Sr2BiSbO6 in R-3 was studied in r²SCAN, where its formation enthalpy equals -2.22 eV/atom. Within r²SCAN, GaB4P4Sb in Imm2 is found to have a formation enthalpy of -0.15 eV/atom. Within PBEsol, GaAlPSb in I2_12_12_1 is found to have a formation enthalpy of -0.24 eV/atom. Within HSE06, ordered Sn0.25Ge0.375Si0.375 in Amm2 is found to have a formation enthalpy of 0.11 eV/atom. Within PET-OMat-S (machine-learned potential), Ni2CuAl3 in P-3m1 is found to have a formation enthalpy of -0.52 eV/atom. Within AM05, Al3AsSb2 in Pmm2 (remark: doubtful: it includes the strain energy of another functional's geometry) is found to have a formation enthalpy of -0.16 eV/atom. BaSrAs2 in P-6m2 was studied in PET-OMAD-S (machine-learned potential), where its formation enthalpy equals -1.06 eV/atom. orthorhombic VIr was studied in LDA, where its formation enthalpy equals -0.55 eV/atom. BaNi2Sn2O7 in I4/mmm was studied in r²SCAN (remark: not the ground state), where its formation enthalpy equals -1.82 eV/atom. BeCu2GeSe4 in I-42m was studied in BLYP, where its formation enthalpy equals -0.40 eV/atom. BaCaCuAl in R3m was studied in r2SCAN+rVV10, where its formation enthalpy equals -0.11 eV/atom. CaMg5As4 in P-3m1 was studied in r²SCAN, where its formation enthalpy equals -0.95 eV/atom. Within rev-vdW-DF2, hexagonal antiperovskite Ba3NSb in P63/mmc is found to have a formation enthalpy of -0.96 eV/atom. TaNiRhZn in I-4m2 was studied in SevenNet-l3i5 (machine-learned potential) (remark: doubtful: it relaxed to a cell whose proportions differ from the given one's by over 8%), where its formation enthalpy equals -0.40 eV/atom. Within PBEsol, MnPtNi4 in Cmmm is found to have a formation enthalpy of -0.11 eV/atom. Within mBEEF, Pb2CGe in R3m (remark: doubtful: it includes the strain energy of another functional's geometry) is found to have a formation enthalpy of 0.95 eV/atom.